First-principles data

Compound  Case  Theory  Remark  Result
fcc Cu(111) / 1 atomic plane of hcp Ti(0001) / fcc Cu(111) junction  bottom/middle/top, surface cell ratio 4:3:4, ε_max = 0.4%, in-plane rotation of close-packed rows between adjacent crystals 30° (lower interface), 30° (upper interface), twin-related leads  LDA + Landauer transport  the same calculation in r2SCAN missed its lab check on sharp joins of pure metals; an idealized interface; a layer is distorted or partly rebuilt; its magnetic state is unsure  specific resistance 0.953 fΩ m²; mean electron reflection probability 51.6 %; Landauer conductance per area 0.5415 ×10¹⁵ S/m²
the antiphase boundary on (0 0 1) with displacement vector 1/2[1 -1 0] in L12 Al3Sc  -  PBEsol + Landauer transport  the same calculation in r2SCAN missed its lab check on pure metals' clean boundaries  specific resistance 1.76 fΩ m²; mean electron reflection probability 50.6 %; Landauer conductance per area 0.2881 ×10¹⁵ S/m²
Si-terminated fluorite NiSi2(111) homojunction at an interfacial O coverage of 8 atoms nm⁻²  bottom to top, close-packed rows parallel, leads twinned  LAK + Landauer transport  the same calculation in r2SCAN missed its lab check on sharp joins of pure metals; an idealized interface  specific resistance 18.8 fΩ m²; mean electron reflection probability 91.2 %; Landauer conductance per area 0.04856 ×10¹⁵ S/m²
C54 TiSi2(001) / 7.7 O atoms per nm² / bcc Mo(110) junction  stack reads bottom to top, 4-to-11 surface-cell matching with strain ≤ 2%, crystal-to-crystal rotation of close-packed rows 13°, lattice constants a < b < c  PBEsol + Landauer transport  the same calculation in r2SCAN missed its lab check on sharp joins of pure metals; an idealized interface; a lower structure may exist  specific resistance 3.18 fΩ m²; mean electron reflection probability (incident from the lower TiSi2) 58.5 %; mean electron reflection probability (incident from the upper Mo) 81.5 %; Landauer conductance per area 0.2202 ×10¹⁵ S/m²
Σ41 (910)[001] symmetric tilt grain boundary in bcc Mo  -  PBEsol + Landauer transport  the same calculation in r2SCAN missed its lab check; may depend on the cell's size  specific resistance 0.359 fΩ m²; mean electron reflection probability 31.3 %; Landauer conductance per area 0.8733 ×10¹⁵ S/m²
C54 TiSi2(001) / 4 atomic planes of hcp Ti(0001) / C54 TiSi2(001) junction  in bottom-up order, commensurate supercell of 7:19:7 surface cells, at most 1.2% strain, close-packed directions of adjacent crystals misoriented by 11° then 11°, a shortest and c longest  r2SCAN + Landauer transport  this method missed its lab check on sharp joins of pure metals; an idealized interface; a lower structure may exist  specific resistance 4.25 fΩ m²; mean electron reflection probability 69.3 %; Landauer conductance per area 0.1630 ×10¹⁵ S/m²
the Σ11 (995)/(-3 -3 13)[1-10] asymmetric tilt grain boundary in fcc Ir  -  PBEsol + Landauer transport  the same calculation in r2SCAN missed its lab check  specific resistance 0.519 fΩ m²; mean electron reflection probability (incident from the (995) grain) 49.9 %; mean electron reflection probability (incident from the (-3 -3 13) grain) 52.2 %; Landauer conductance per area 0.9834 ×10¹⁵ S/m²
bcc Mo(001) / Al-terminated CsCl-type NiAl(001) junction  bottom-to-top order, 4:5 surface-cell match, maximum strain 0.8%, 27° twist between close-packed rows of successive crystals  PBEsol + Landauer transport  the same calculation in r2SCAN missed its lab check on sharp joins of pure metals; an idealized interface  specific resistance 1.82 fΩ m²; mean electron reflection probability (incident from the lower Mo) 70.7 %; mean electron reflection probability (incident from the upper NiAl) 63.3 %; Landauer conductance per area 0.3690 ×10¹⁵ S/m²
fcc Cu(111) / bcc Mo(110) junction  energetically best of 3 small realizations, bottom/top, coincidence cell of 10:8 surface cells, strained by ≤ 0.9%, close-packed directions 6° apart, ≈50% of atoms swapped at random between the two planes in contact  LAK + Landauer transport  the same calculation in r2SCAN missed its lab check on sharp joins of pure metals; the mixing is imposed, and needn't be stable  specific resistance 1.24 fΩ m²; mean electron reflection probability 57.9 %; Landauer conductance per area 0.4680 ×10¹⁵ S/m²
Σ53 (720)[001] symmetric tilt grain boundary in fcc Rh  -  LAK + Landauer transport  the same calculation in r2SCAN missed its lab check  specific resistance 0.441 fΩ m²; mean electron reflection probability 51.3 %; Landauer conductance per area 1.162 ×10¹⁵ S/m²
Σ29 (730)[001] symmetric tilt grain boundary in bcc W  -  PBEsol + Landauer transport  the same calculation in r2SCAN missed its lab check  specific resistance 1.64 fΩ m²; mean electron reflection probability 60.7 %; Landauer conductance per area 0.3700 ×10¹⁵ S/m²
hcp Ru(0001) / 7.3 C atoms per nm² / CsCl-type NiAl(110) junction  from bottom to top, 13:7 cell coincidence, strain no more than 1.1%, close-packed rows aligned  LAK + Landauer transport  the same calculation in r2SCAN missed its lab check on sharp joins of pure metals; an idealized interface; a lower structure may exist  specific resistance 0.961 fΩ m²; mean electron reflection probability (incident from the lower Ru) 66.2 %; mean electron reflection probability (incident from the upper NiAl) 44.0 %; Landauer conductance per area 0.5734 ×10¹⁵ S/m²
(116)/[1-10] STGB in C11b WSi2  -  LAK + Landauer transport  the same calculation in r2SCAN missed its lab check on pure metals' clean boundaries; sensitive to the cell, as the crystal has few channels  specific resistance 3.39 fΩ m²; mean electron reflection probability 32.9 %; Landauer conductance per area 0.09718 ×10¹⁵ S/m²
the bcc Mo(110) / 7.2 O atoms per nm² / hcp Ru(0001) junction  listed from the bottom up, matched at 14:15 surface cells, strained by up to 1.4%, each crystal's close-packed rows turned from the last one's by 11°  PBEsol + Landauer transport  the same calculation in r2SCAN missed its lab check on sharp joins of pure metals; an idealized interface  specific resistance 1.37 fΩ m²; mean electron reflection probability (incident from the lower Mo) 60.7 %; mean electron reflection probability (incident from the upper Ru) 71.0 %; Landauer conductance per area 0.4797 ×10¹⁵ S/m²
the asymmetric 40.5° grain boundary (5 -14 3)/(-5 -13 6) (Σ23) in fcc Al  -  PBEsol + Landauer transport  the same calculation in r2SCAN missed its lab check  specific resistance 0.353 fΩ m²; mean electron reflection probability (incident from the (5 -14 3) grain) 35.1 %; mean electron reflection probability (incident from the (-5 -13 6) grain) 34.6 %; Landauer conductance per area 0.9871 ×10¹⁵ S/m²
the CsCl-type IrAl(110) / 7.9 C atoms per nm² / CsCl-type IrAl(110) junction  listed from the bottom up, close-packed rows parallel  PBEsol + Landauer transport  the same calculation in r2SCAN missed its lab check on sharp joins of pure metals; an idealized interface; a lower structure may exist  specific resistance 5.34 fΩ m²; mean electron reflection probability 63.2 %; Landauer conductance per area 0.1184 ×10¹⁵ S/m²
Σ3 (110) twist grain boundary in bcc V  -  r2SCAN + Landauer transport  this method missed its lab check; may be that of a magnetically ordered state, which other functionals don't give; its magnetic state is unsure; may not be converged  specific resistance 1.99 fΩ m²; mean electron reflection probability 60.6 %; Landauer conductance per area 0.3041 ×10¹⁵ S/m²
Σ83 (119)[1-10] symmetric tilt grain boundary in fluorite CoSi2  -  r2SCAN + Landauer transport  this method missed its lab check on pure metals' clean boundaries; a lower structure may exist; may not be converged  specific resistance 1.28 fΩ m²; mean electron reflection probability 50.3 %; Landauer conductance per area 0.3938 ×10¹⁵ S/m²
Σ67 (337)[1-10] symmetric tilt grain boundary in fcc Au  -  LAK + Landauer transport  the same calculation in r2SCAN missed its lab check; a lower structure may exist; may depend on the cell's size; the boundary changed form in its last relaxation  specific resistance 0.0958 fΩ m²; mean electron reflection probability 7.71 %; Landauer conductance per area 0.8049 ×10¹⁵ S/m²
Σ19 (331)[1-10] symmetric tilt grain boundary in rock-salt TiN  -  PBEsol + Landauer transport  the same calculation in r2SCAN missed its lab check on pure metals' clean boundaries; its magnetic state is unsure  specific resistance 0.910 fΩ m²; mean electron reflection probability 53.9 %; Landauer conductance per area 0.5921 ×10¹⁵ S/m²
Σ77 (645)[11-2] symmetric tilt grain boundary in fcc Cu  -  LAK + Landauer transport  the same calculation in r2SCAN missed its lab check  specific resistance 0.202 fΩ m²; mean electron reflection probability 18.5 %; Landauer conductance per area 0.9112 ×10¹⁵ S/m²
fcc Cu(111) / ~10 Å melt-quenched Ta2ON / fcc Cu(111) junction  mean of 3 small samples, listed from the bottom up, close-packed rows parallel, the two leads twinned  r2SCAN + Landauer transport  this method missed its lab check on sharp joins of pure metals; a learned potential made the glass  specific resistance 5.20 fΩ m²
Σ43 (556)[1-10] symmetric tilt grain boundary in bcc Nb  -  PBEsol + Landauer transport  the same calculation in r2SCAN missed its lab check; a lower structure may exist  specific resistance 0.465 fΩ m²; mean electron reflection probability 46.8 %; Landauer conductance per area 1.006 ×10¹⁵ S/m²
bcc W(110)/melt-quenched Ta3SiN2/bcc W(110) junction with a Ta3SiN2 thickness of about 10 Å  average over 3 small realizations, bottom layer first, close-packed rows parallel  r2SCAN + Landauer transport  this method missed its lab check on sharp joins of pure metals; a learned potential made the glass  specific resistance 4.40 fΩ m²
the (10-13)[1-210] symmetric tilt grain boundary in hcp Re  -  PBEsol + Landauer transport  the same calculation in r2SCAN missed its lab check  specific resistance 0.519 fΩ m²; mean electron reflection probability 42.3 %; Landauer conductance per area 0.8152 ×10¹⁵ S/m²
hcp Ru(0001) / Al2Mo-terminated R-3c Al5Mo(0001) junction  from bottom to top, 3:1 cell coincidence, strain no more than 2.3%, close-packed rows aligned  LAK + Landauer transport  the same calculation in r2SCAN missed its lab check on sharp joins of pure metals; an idealized interface; may not be converged  specific resistance 8.42 fΩ m²; mean electron reflection probability (incident from the lower Ru) 94.1 %; mean electron reflection probability (incident from the upper Al5Mo) 72.6 %; Landauer conductance per area 0.09903 ×10¹⁵ S/m²
Σ33 (118)[1-10] symmetric tilt grain boundary in bcc Ta  -  r2SCAN + Landauer transport  this method missed its lab check  specific resistance 0.626 fΩ m²; mean electron reflection probability 52.5 %; Landauer conductance per area 0.8395 ×10¹⁵ S/m²
Al-terminated θ-CuAl2(110) / 7 atomic planes of Ta-terminated rock-salt TaN(111) / Al-terminated θ-CuAl2(110) junction  stack listed bottom to top, 3:7:3 surface unit cells, maximum strain 2.1%, twist between close-packed rows of successive crystals 17° then 17°  r2SCAN + Landauer transport  this method missed its lab check on sharp joins of pure metals; an idealized interface; may not be converged; a lower structure may exist  specific resistance 3.45 fΩ m²; mean electron reflection probability 75.5 %; Landauer conductance per area 0.2189 ×10¹⁵ S/m²
RuAl (CsCl prototype) with Ru-for-Al substitution at the asymmetric (3 -4 0)/(2 -11 10) CSL boundary (Σ75, 52.2°)  lowest-energy configuration found, 5.99 antisites/nm²  PBEsol + Landauer transport  the same calculation in r2SCAN missed its lab check on pure metals' clean boundaries; without spin, though a magnetic state lies lower  specific resistance 1.63 fΩ m²; mean electron reflection probability (incident from the (3 -4 0) grain) 68.9 %; mean electron reflection probability (incident from the (2 -11 10) grain) 69.0 %; Landauer conductance per area 0.4234 ×10¹⁵ S/m²
(30-31) twin boundary in WC-type WC  -  LAK + Landauer transport  the same calculation in r2SCAN missed its lab check on pure metals' clean boundaries  specific resistance 27.3 fΩ m²; mean electron reflection probability 84.9 %; Landauer conductance per area 0.03110 ×10¹⁵ S/m²
bcc-Mo(110)/4-monolayer bcc-Nb(110)/bcc-Mo(110) stack  layers bottom-up, max. strain 3.1%, close-packed directions parallel  PBEsol + Landauer transport  the same calculation in r2SCAN missed its lab check on sharp joins of pure metals; an idealized interface  specific resistance 0.910 fΩ m²; mean electron reflection probability 51.7 %; Landauer conductance per area 0.5683 ×10¹⁵ S/m²
(30-34)[1-210] symmetrical tilt boundary in hexagonal close-packed titanium  -  r2SCAN + Landauer transport  this method missed its lab check  specific resistance 2.61 fΩ m²; mean electron reflection probability 62.2 %; Landauer conductance per area 0.2383 ×10¹⁵ S/m²